First-principles data

When the tetragonal K2HgO2(110)/TiO2(101) (I4_1/amd) interface, fit 3 is calculated with r²SCAN+rVV10 with HSE06 band edges, the valence offset (film less substrate) is 0.607 eV and the conduction offset (film less substrate) is 0.302 eV.

We ran r²SCAN+rVV10 on Cm InGa3N4(010) [wurtzite (11-20)] on I41/amd TiO2(112) and found that its work of separation is 1.96 J/m², its shortest distance across is 1.86 Å and its interface dipole is -1.21 eV.

When In3AsP2 (space group Cc) is calculated with r²SCAN+rVV10, the shear modulus is 32 GPa and the Young's modulus is 83 GPa.

We ran r²SCAN+rVV10 on cubic Pt(100) on top of monoclinic Ni3Sn4(001), fit 4 and found that its work of separation is 3.62 J/m², its shortest distance across is 2.44 Å and its contact potential is 1.44 eV.